{"compound": "Zr2Te3", "space_group": "P2_1/m, no. 11", "method": "r2SCAN+rVV10", "Zr 4d projected DOS at the Fermi level (states/eV per Zr atom)": 0.42, "Te 5s projected DOS at the Fermi level (states/eV per Te atom)": 0.003, "Te 5p projected DOS at the Fermi level (states/eV per Te atom)": 0.048}
{"compound": "Zr2MoGe6", "space_group": "C222, no. 21", "method": "r2SCAN", "Zr 4d projected DOS at the Fermi level (states/eV per Zr atom)": 0.40, "Mo 4d projected DOS at the Fermi level (states/eV per Mo atom)": 0.63, "Ge 4s projected DOS at the Fermi level (states/eV per Ge atom)": 0.016, "Ge 4p projected DOS at the Fermi level (states/eV per Ge atom)": 0.095}
{"compound": "MgAg2Ga6", "space_group": "P6/mmm, no. 191", "method": "r2SCAN", "Ag 4d projected DOS at the Fermi level (states/eV per Ag atom)": 0.071, "Ga 4s projected DOS at the Fermi level (states/eV per Ga atom)": 0.11, "Ga 4p projected DOS at the Fermi level (states/eV per Ga atom)": 0.33}
{"compound": "TiPdGe", "space_group": "Pnma", "method": "r2SCAN", "Ti 3d projected DOS at the Fermi level (states/eV per Ti atom)": 0.25, "Pd 4d projected DOS at the Fermi level (states/eV per Pd atom)": 0.046, "Ge 4s projected DOS at the Fermi level (states/eV per Ge atom)": 0.001, "Ge 4p projected DOS at the Fermi level (states/eV per Ge atom)": 0.036}
{"compound": "La3GaSn6", "space_group": "Cmmm, no. 65", "method": "r2SCAN", "La 5d projected DOS at the Fermi level (states/eV per La atom)": 0.52, "La 4f projected DOS at the Fermi level (states/eV per La atom)": 0.14, "Ga 4s projected DOS at the Fermi level (states/eV per Ga atom)": 0.22, "Ga 4p projected DOS at the Fermi level (states/eV per Ga atom)": 0.20, "Sn 5s projected DOS at the Fermi level (states/eV per Sn atom)": 0.047, "Sn 5p projected DOS at the Fermi level (states/eV per Sn atom)": 0.50}
{"compound": "Sc3CoGa5", "space_group": "P-62m, no. 189", "method": "r2SCAN", "Sc 3d projected DOS at the Fermi level (states/eV per Sc atom)": 0.40, "Co 3d projected DOS at the Fermi level (states/eV per Co atom)": 0.51, "Ga 4s projected DOS at the Fermi level (states/eV per Ga atom)": 0.017, "Ga 4p projected DOS at the Fermi level (states/eV per Ga atom)": 0.18}
{"compound": "Sr2Au4InGa3", "space_group": "P-4m2, no. 115", "method": "r2SCAN", "Sr 4d projected DOS at the Fermi level (states/eV per Sr atom)": 0.48, "Au 5d projected DOS at the Fermi level (states/eV per Au atom)": 0.097, "In 5s projected DOS at the Fermi level (states/eV per In atom)": 0.049, "In 5p projected DOS at the Fermi level (states/eV per In atom)": 0.46, "Ga 4s projected DOS at the Fermi level (states/eV per Ga atom)": 0.054, "Ga 4p projected DOS at the Fermi level (states/eV per Ga atom)": 0.55}
{"compound": "Sc2FeAgC", "space_group": "P4/mmm, no. 123", "method": "r2SCAN", "Sc 3d projected DOS at the Fermi level (states/eV per Sc atom)": 0.39, "Fe 3d projected DOS at the Fermi level (states/eV per Fe atom)": 0.28, "Ag 4d projected DOS at the Fermi level (states/eV per Ag atom)": 0.035, "C 2p projected DOS at the Fermi level (states/eV per C atom)": 0.039}
{"compound": "Sc4AsSe3", "space_group": "I4/mmm", "method": "r2SCAN", "Sc 3d projected DOS at the Fermi level (states/eV per Sc atom)": 0.80, "As 4s projected DOS at the Fermi level (states/eV per As atom)": 0.003, "As 4p projected DOS at the Fermi level (states/eV per As atom)": 0.057, "Se 4p projected DOS at the Fermi level (states/eV per Se atom)": 0.053}
{"compound": "Pd9CuIn2", "space_group": "P4/mmm", "method": "r2SCAN", "Pd 4d projected DOS at the Fermi level (states/eV per Pd atom)": 0.82, "Cu 3d projected DOS at the Fermi level (states/eV per Cu atom)": 0.27, "In 5s projected DOS at the Fermi level (states/eV per In atom)": 0.17, "In 5p projected DOS at the Fermi level (states/eV per In atom)": 0.19}
{"compound": "KCe2Se4", "space_group": "Imma, no. 74", "method": "r2SCAN+rVV10", "Ce 5d projected DOS at the Fermi level (states/eV per Ce atom)": 0.012, "Ce 4f projected DOS at the Fermi level (states/eV per Ce atom)": 5.28, "Se 4p projected DOS at the Fermi level (states/eV per Se atom)": 0.006}
{"compound": "MnCu5Ga2", "space_group": "P4/mmm, no. 123", "method": "r2SCAN", "Mn 3d projected DOS at the Fermi level (states/eV per Mn atom)": 0.39, "Cu 3d projected DOS at the Fermi level (states/eV per Cu atom)": 0.076, "Ga 4s projected DOS at the Fermi level (states/eV per Ga atom)": 0.048, "Ga 4p projected DOS at the Fermi level (states/eV per Ga atom)": 0.33}